formula & space group & functional & result \\
\hline
NbMo5 & C2/m & DFT-r2SCAN & N_4d(E$_{F}$) of Nb in states/(eV·Nb atom) 0.39; N_4d(E$_{F}$) of Mo in states/(eV·Mo atom) 0.43 \\
YPt5Al2 & I4/mmm & DFT-r2SCAN & Bader partial charge averaged over Y sites 1.82 e; Bader partial charge averaged over Pt sites -1.26 e; Bader partial charge averaged over Al sites 2.24 e \\
AgFeCr2O8 & P-3m1 & r2SCAN+U & density 4.01 g/cc \\
C$_{24}$H$_{34}$N$_{2}$O$_{10}$ & P$\bar{1}$ & r2SCAN+rVV10 & N-site V$_{zz}$ 2.35 ×10²¹ V/m²; N-site field-gradient asymmetry parameter 0.33; magnitude of e²qQ/h at the N site 1.16 MHz; highest ν$_{NQR}$(N) 0.966 MHz \\
Na$_{2}$TlIrCl$_{8}$ & P2/m & r2SCAN+rVV10 & splitting of the top two valence bands 0.18 eV \\
Y3Cu2Al4 & C2/m & DFT-r2SCAN & ħω_p 3.21 eV; RMS Fermi velocity 4.39 ×10⁵ m/s; ρ·λ 22.3 ×10⁻¹⁶ Ω m²; plasma frequency along the direction where it is lowest 2.71 eV; largest principal value of ω$_{p}$ 3.82 eV; resistivity scaling figure of merit ρλ for the best axis 16.3 ×10⁻¹⁶ Ω m² \\
GdPd$_{2}$Ge$_{2}$ & I4/mmm & DFT-r2SCAN & ratio of absorption cross-section to particle volume for a small sphere suspended in water at wavelengths of 400 to 700 nm 24 μm²/μm³; ratio of absorption cross-section to particle volume for a small sphere suspended in water at wavelengths of 700 to 1350 nm 6.7 μm²/μm³ \\
KC3O3 & Fddd & DFT-r2SCAN & K 3p electron count per atom (filled states) 6.0; potassium 3p band centre (filled states only, valence band top at zero) -11.97 eV; C 2p electron count per atom (filled states) 2.0; carbon 2p band centre (filled states only, valence band top at zero) -6.24 eV; O 2p electron count per atom (filled states) 4.6; oxygen 2p band centre (filled states only, valence band top at zero) -3.93 eV \\